Calculations on EtOH adsorbed on fluorinated wurtzite ZnO(0001), with 5.6 bridging F per nm² (coverage 0.92 per nm², intact) with RPBE-D3//r2SCAN+rVV10 (remark: not checked against measurements; the slab has an unscreened polarization field; a bond of the surface opens) yield an adsorbate binding energy E_b (more negative = stronger binding) of -1.31 eV.

Calculations on a Ru atom (bonded to 4 O, and to As of the surface) of intact adsorbed RuO4 on clean In0.5Ga0.5As(110) (areal coverage of 0.69 per square nanometer) with r2SCAN on r2SCAN+rVV10 geometries (remark: the alloy is an ordered stand-in; a bond of the surface opens; less sure, as electrons probably drifted into a level that the hole pulls down) yield a Ru Bader charge (core-hole state, incl. hole charge) of 1.15 e and a gain in QTAIM electron population of the adsorbate due to the core hole (exaggerates the charge transfer) of 0.94.